First-principles data

| Formula | Space group | Case | Theory | Remark | Result |
|---|---|---|---|---|---|
| gas-phase negative ion formation via e⁻ + NbI2 → NbI⁻ + I | - | - | B2GP-PLYP-D3(BJ)//ωB97X-D3(BJ) | not checked against measurements; a ground state's spin is unsure | 0 K thermochemical threshold energy 2.48 eV |
| a free-standing (010) film of 6 cation layers cut from antipolar orthorhombic (Pbca) Hf0.5Zr0.5O2 | - | indexed on a 10.0 × 5.2 × 5.1 Å cell, Hf and Zr in alternate planes, with 2 H2O taken up on each face per 51 Å² cell | r2SCAN+rVV10 | not checked against measurements; sensitive to the arrangement of H | average M–O_2c bond length at the higher-vacuum-level surface 1.98 Å; avg. O Bader charge (bound to 2 cations, higher-E_vac face) -1.27 e; average M–O_3c bond length at the higher-vacuum-level surface 2.11 Å; avg. O Bader charge (bound to 3 cations, higher-E_vac face) -1.33 e; average bond length of 2-fold cation-coordinated OH at the termination with the higher vacuum level 2.18 Å; mean Bader charge on OH coordinated to 2 cations on the higher-vacuum-level side -0.67 e |
| amorphous InZnO_x (In/Zn = 1/3) | - | O atom (neighbours Zn at 1.97 Å (which has 4 O), Zn at 2.00 Å (4 O), Zn at 2.02 Å (5 O), In at 2.11 Å (6 O)), melt-quench model no. 1, without defects, 1 eV smearing, energy calibration from the experimental ZnO peak position | r2SCAN with a full core hole | such values missed their lab check; a learned potential made the glass | O K-edge XANES onset energy at σ = 0.25 Mb 531.97 eV; O K-edge XAS centroid (528–548 eV) 538.62 eV; 1st peak energy in O K-XANES (of 4 peaks) 534.3 eV; energy of the 2nd of 4 maxima in the oxygen K-edge X-ray absorption spectrum 538.1 eV; O K-edge absorption peak energy (3rd of 4 peaks) 540.8 eV; position of the 4th of 4 absorption peaks at the O K edge 544.3 eV |
| AuAl2 | Fm-3m | V_Au–F complex, F adjacent to 2 Al, relative to the defect-free crystal and gas-phase F2, pure Au as reservoir for the removed Au | r2SCAN | not checked against measurements | dissolution energy neglecting zero-point vibrations -0.81 eV; ZPE-corrected solution energy -0.79 eV |
| cleavage of the Si–N bond by H3PO4 in water for the Si(CH3)(NH2)2-NHSiH3 cluster model of SiCN | - | plus 3 explicit H2O, etchant conc. 1 M, proceeding associatively | ωB97M-V/C-PCM//B3LYP-D4 | this method missed its lab check | Gibbs free energy of the reactant complex relative to the separated reactants at 25 °C -4.9 kJ mol⁻¹; free energy of the Si–O bond-forming transition state TS1 relative to the isolated reactants at 25 °C 9.8 kJ mol⁻¹; Gibbs free energy of the first intermediate (adduct) relative to the separated reactants at 25 °C -27.5 kJ mol⁻¹; free energy of the second transition state (2 hydrogen transfers) with respect to the isolated reactants at 25 °C -11.8 kJ mol⁻¹; Gibbs free energy of the second intermediate (adduct) relative to the separated reactants at 25 °C -54.8 kJ mol⁻¹; ΔG(separated reactants → TS3) at 25 °C with 2 H transfers in TS3 19.6 kJ mol⁻¹ |
| InGaZnO4 in a low-density amorphous state at 4.75 g/cm³ | - | Zn atom (bonded to 4 O; 3.53 Å from the defect) at an O vacancy (charge +2; the missing O was bonded to 3 In and 1 Ga; nearest metals In at 2.0 Å, Ga at 2.2 Å, In at 2.4 Å, In at 2.8 Å and Zn at 3.5 Å) | r2SCAN | such values missed their lab check; a learned potential made the glass | ⁶⁷Zn quadrupolar coupling constant C_Q -18.0 MHz; quadrupolar asymmetry 0.84 |
| an O vacancy near the interface of amorphous HfO2 on amorphous In3GaZn2O8 | - | 5.0 Å into the amorphous In3GaZn2O8 from interface 1, at a site bonded to 3 Ga + 1 Zn | HSE06 | one site in one model; shallow levels aren't counted; the defect moves or rebonds away from this site; a lower structure may be missing | stable charge state q for any E_F in the a-In3GaZn2O8 gap 2 e |
| gas-phase dissociative electron attachment e⁻ + nPrSH → nPr + SH⁻ | - | parent molecule: 1-propanethiol | CCSD(T)//ωB97X-D3(BJ) | not checked against measurements | 0 K thermochemical threshold energy 0.87 eV |
| Ge(100)-(2×1), with one OH and one H on each dimer, and every OH on the same side of the row | - | band of the Ge-H stretch of GeH bonded to three Ge (one mode per cell) at the reacting site after the step O-H* + MoO2Cl2 → O-MoO2Cl* + HCl, 1.3 nm² cell | rev-vdW-DF2 | not checked against measurements; the product may have lower forms | integrated IR absorption intensity per cell, polarised along the surface normal 2.4 km/mol |
| the gas-phase dissociative electron attachment e⁻ + HfCp(NMe2)3 → HfCp(NMe2)2 + NMe2⁻ | - | - | B2GP-PLYP-D3(BJ)//ωB97X-D3(BJ) | not checked against measurements | 0 K thermochemical threshold energy 3.53 eV |
| polar o-phase of ZrO2 (Pca2₁) | - | (001) film, -2% biaxial strain, single domain, axis 1 = long axis, axis 3 ∥ P (fluorite reference) | LDA | not checked against measurements | effective piezoelectric coefficient d33,f of a clamped film along the film normal -2.91 pm/V |
| hexagonal close-packed ruthenium (11-20) with a thin melt-quenched RuO2 cap layer | - | overlayer of 41 atoms/nm², configurational average (n = 2), 80 Å² surface supercell | r2SCAN | a learned potential made the layer | mean Ru-O nearest-neighbour distance for bonds between added atoms and the substrate 2.05 Å; d_avg of Ru–Ru bonds between added and substrate atoms 2.91 Å |
| native oxide of tungsten, modeled as amorphous WO3 with 4.1 OH per nm² | - | (cyclopentadienyl)tris(dimethylamido)hafnium adsorbed, 1.46 nm² periodic slab model | transition-state theory on rev-vdW-DF2//r2SCAN+rVV10 | not checked against measurements; one patch of a glass that a learned potential made | Arrhenius activation energy of molecular desorption at 250 °C 1.30 eV; base-10 logarithm of the rate constant for desorption of the intact molecule in s⁻¹ at 150 °C 6.0; base-10 logarithm of the rate constant for desorption of the intact molecule in s⁻¹ at 250 °C 9.0; base-10 logarithm of the rate constant for desorption of the intact molecule in s⁻¹ at 350 °C 11.0; base-10 logarithm of the rate constant for desorption of the intact molecule in s⁻¹ at 450 °C 12.4 |
| amorphous Si3N4 with 4.3 NH2 and 4.3 NH per nm² | - | reaction C6H5S* + H2O → PhSH + OH* at a full inhibitor layer of benzenethiol (bound by PhSH + NH2* → C6H5S* + NH3; 3.4 per nm²), 1.16 nm² cell, gas at 10 Pa | transition-state theory on ωB97M-V//r2SCAN+rVV10 | r2SCAN+rVV10 missed its lab check on layers' densities and losses; its edge-sharing tetrahedra may be unusually reactive; one patch of a glass that a learned potential made; the slab has a lower form | Arrhenius activation energy referenced to the adsorbed state at 250 °C 1.17 eV; log10(k/s⁻¹) from the adsorbed state at 250 °C 1.1; log10(k_rev/s⁻¹) at 250 °C -4.3; Arrhenius desorption energy E_des of the gaseous product, T = 250 °C 0.59 eV; log10 k_des (k_des in s⁻¹) for the gaseous product at 250 °C 11.3; log10 γ (γ = reaction probability per collision) at 250 °C -13.6 |
| lithium–ruthenium neutral-atom pair in isolation | - | lowest state found, E(AB) − E(A) − E(B) | scalar-relativistic CCSD(T) | not checked against measurements | V(r = 0.8 Å) 61.13 eV; V(r = 0.9 Å) 37.24 eV; V(r = 1 Å) 22.57 eV; V(r = 1.1 Å) 13.67 eV; V(r = 1.2 Å) 8.380 eV; V(r = 1.3 Å) 5.296 eV |
| gas-phase ion-pair formation e⁻ + Rh(hfac)(cod) → Rh(cod)⁺ + hfac⁻ + e⁻ | - | cod: 1,5-cyclooctadiene, hfac: hexafluoroacetylacetonato | r2SCAN-D4//ωB97X-D3(BJ) | not checked against measurements | 0 K thermochemical threshold energy 6.73 eV |
| conversion of adsorbed CH3CH(CH3)NCHCNC(CH3)CH3 and adsorbed oxygen into adsorbed CH3CH(CH3)NCHCNC(CH2)CH3 and adsorbed OH on Ni(111) | - | - | harmonic transition-state theory on optB88-vdW//rev-vdW-DF2 | the same calculation in rev-vdW-DF2 missed its lab check on barriers | lg(k_f/s⁻¹) at 200 °C, site-normalised, unit coverages 4.5; lg(k_f/s⁻¹) at 300 °C, site-normalised, unit coverages 5.8; lg(k_f/s⁻¹) at 400 °C, site-normalised, unit coverages 6.8; lg(k_rev/s⁻¹) at 300 °C, site-normalised, unit coverages 9.4 |
| alpha-quartz SiO2 | P3221 | As on Si's site next to Ge on Si's site, charge 0, spin 1/2, about C1 symmetry, nucleus: As with 4 O at 1.73 to 1.86 Å, part of the defect and with the most spin | DD-PBE0 on HSE06 geometries | this charge is never the stable one | eQV_zz/h at the ⁷⁵As nucleus -107 MHz; Voronoi atomic spin population ρ 0.369 electrons |
| SiO2 on the Si3N4 substrate | - | Si atom (bonded to 3 N at 1.76 to 1.80 Å and 1 Si at 2.42 Å; 1.6 Å from the defect's centre; 5.9 Å into the amorphous Si3N4 from the interface) at an N vacancy (charge +1; 4.6 Å into the amorphous Si3N4 from the interface) in a stack | HSE06 ΔSCF | atoms' shifts narrowly missed their lab check; one small model of the interface; the frozen core made Si's shifts 12% too large in test molecules | defect-induced shift in the Si 2p binding energy of the same atom -0.08 eV |
| monoclinic (P21/c) ZrO2 with Sb on 18.8% of the cation sites and compensating vacancies on 4.69% of the O sites | - | stress-free, one quasi-random Zr26Sb6O61 cell | HSE06 | not checked against measurements | pseudocubic short-axis length 5.174 Å; pseudocubic lattice parameter b_pc, with a_pc ≤ b_pc ≤ c_pc 5.233 Å; length of the longest pseudocubic cell edge 5.418 Å |
| dissociative ionization of gaseous ScCl2 into ScCl + Cl⁺ + 2 e⁻ by electron impact | - | - | r2SCAN-D4//ωB97X-D3(BJ) | not checked against measurements; a ground state's spin is unsure | 0 K thermochemical threshold energy 18.10 eV |
| C2H2 adsorbed on Si-terminated C49-TiSi2(021) (axes a < c < b) | - | - | r2SCAN+rVV10//rev-vdW-DF2 | the same calculation in rev-vdW-DF2 missed its lab check | surface binding energy of the adsorbate, E_b (negative if bound) -2.62 eV; ΔE_form (ref. CH4(g) and H2(g)) 2.29 eV |
| gas-phase dissociation SiHMe(OEt)2 → SiMe(OEt)2 + H | - | - | r2SCAN-D4//ωB97X-D3(BJ) | not checked against measurements | BDE at 0 K 3.84 eV |
| gas-phase DEA channel Co(CO)3(NO) + e⁻ → Co(CO)3⁻ + NO | - | - | ωB97M-V//ωB97X-D3(BJ) | not checked against measurements; the double hybrid and the other functionals disagree; spin-contaminated | 0 K thermochemical threshold energy 0.30 eV |
| amorphous HfO2 with 6.7 OH per nm² | - | F atom (bonded to C; one of 2 alike) of intact adsorbed CHF3, coverage 0.84 per nm² | HSE06 ΔSCF on r2SCAN+rVV10 geometries | not checked against measurements; one small patch, and a learned potential made the glass | F 1s binding energy shift relative to F bonded to C in gas-phase CHF3 -1.18 eV |
| the reaction TiBr4* + AlH2* → AlH2Br* + TiBr3* on Al-terminated Al3Ti(110) | - | - | RPBE//rev-vdW-DF2 | this method puts whole depositions too far uphill; the program warned about an electronic state | energy change of the surface reaction, each species adsorbed on its own -0.26 eV |
| a-InGaZnO (In:Ga:Zn = 2:1:3) | - | Zn atom (bonded to 4 O at 1.92 to 1.98 Å), pristine, quenched model 2 | r2SCAN with semicore states | such values missed their lab check; a learned potential made the glass | ⁶⁷Zn quadrupolar coupling constant C_Q -12.3 MHz |
| thermal atomic layer deposition of NbSi2 from NbBr5 followed by SiH3CH3 on the Si-terminated NbSi2(10-12) surface | - | doses: 10 Pa for 2 s then 100 Pa for 10 s, with 5 s purges | a mean-field microkinetic model on optB88-vdW//rev-vdW-DF2 (worse than guessing on published processes) | this model missed its lab check; some by-products' volatility is assumed; saturation is unsure, as dense layers rebuild the surface; etching; that may be false, as this functional puts deposition too far uphill; the amount may depend on the film's assumed reach | net GPC (Nb, 200 °C) -4.1 atoms/nm²; net GPC (Si, 200 °C) -8.2 atoms/nm² |
| t-Hf0.5Zr0.5O2:Tm (P42/nmc) with 18.8% Tm on the cation sublattice and 4.69% charge-compensating V_O on the O sublattice | - | fully relaxed, single Hf13Zr13Tm6O61 SQS | PBEsol | not checked against measurements; nearer to cubic than to tetragonal | pseudocubic short-axis length 5.106 Å; pseudocubic lattice parameter b_pc, with a_pc ≤ b_pc ≤ c_pc 5.110 Å; length of the longest pseudocubic cell edge 5.111 Å |
| C_i at the t-MoSi2(110)/3C-SiC(111) CSL interface (Si-terminated SiC) | - | area per solute 0.71 nm², supercell with 4:9 surface cells, rotation angle 0.1°, in-plane strains in SiC of -2% and -2.3% | RPBE | not checked against measurements; an idealized interface, with no sites tried inside the SiC | energy of the solute at its most stable segregation site minus that at an interstitial site in bulk MoSi2 -4.17 eV |
| gaseous RhCp(py) | - | name: (cyclopentadienyl)(pyridine)rhodium | ωB97M-V//ωB97X-D3(BJ) | - | cation relaxation energy (E_rearranged − E_neutral geometry) -1.07 eV |
| SnO2 (P42/mnm) with H on 3.12% of the O sites (1.7×10²¹ cm⁻³) | - | periodic array of neutral dopants, at the undoped r2SCAN lattice, no spin-orbit coupling | TASK on r2SCAN geometries | the same calculation in HSE06 missed its lab check | calculated doping-induced band gap change between the host-like band edges 0.340 eV |